Computed values

formula & space group & case & method & result \\
\hline
Co7Pd2Ni5 & P3m1 & Au substituting for Pd (next to 6 Ni and 6 Pd), 25% Au & r2SCAN+rVV10 & density of states within about 0.4 eV of the Fermi level 0.972 states/eV per atom; spin polarisation near the Fermi level -70.24 %; net spin moment of the cell 33.95 μB; largest spin moment on one atom 2.009 μB \\
Ta5B2P & Fmmm & point defect V_Ta^{0} (9-fold site), 32-atom cell & PBEsol & density of states within about 0.4 eV of the Fermi level 0.325 states/eV per atom \\
Y3PAs2 & Immm & - & r2SCAN-L & density of states within about 0.4 eV of the Fermi level 0.093 states/eV per atom \\
Ti2La5O12 & C2/m & - & HSE06 & density of states within about 0.4 eV of the Fermi level 0.591 states/eV per atom \\
Mg2Au9Ag & P4/mmm & - & r2SCAN & density of states within about 0.4 eV of the Fermi level 0.276 states/eV per atom \\
RhRu3La2Ge4 & P-4m2 & point defect V_La^{0}, 30-atom cell & LDA & density of states within about 0.4 eV of the Fermi level 0.507 states/eV per atom \\
Ba3SnN & Pm-3m & In substituting for Sn, 1 in 8 & HISS & density of states within about 0.4 eV of the Fermi level 0.961 states/eV per atom \\
Hf3Co & Cmcm & neutral Co vacancy, 24-atom cell & HSE12 & density of states within about 0.4 eV of the Fermi level 0.769 states/eV per atom \\
InZn2Mg5 & Fmmm & - & HSE06 & density of states within about 0.4 eV of the Fermi level 0.341 states/eV per atom \\
HfVGa & Imma & W substituting for V, 1 in 12 & r2SCAN & density of states within about 0.4 eV of the Fermi level 0.855 states/eV per atom \\
ZnNiAs & F-43m & point defect Ni_As^{0}, 24-atom cell & HSE03 & density of states within about 0.4 eV of the Fermi level 0.397 states/eV per atom \\
Cr3Si-type PtTi3 & - & point defect Ta_Ti, 1 in 24 & r2SCAN & density of states within about 0.4 eV of the Fermi level 1.107 states/eV per atom \\
VTi2Zr2N5 & R-3m & point defect Vac_V^{0}, 40-atom cell & HSE06 & density of states within about 0.4 eV of the Fermi level 0.309 states/eV per atom \\
NbMo2SSe5 & - & neutral Se vacancy (site 1 of 5) in a sheet, 27-atom cell & r2SCAN & density of states within about 0.4 eV of the Fermi level 0.322 states/eV per atom \\
In2AlGa3Zn2 & C2/m & - & vdW-DF2 & density of states within about 0.4 eV of the Fermi level 0.367 states/eV per atom \\
SnTaS3Se & P3m1 & point defect V_Se^{0}, 24-atom cell & revTPSS & density of states within about 0.4 eV of the Fermi level 0.246 states/eV per atom \\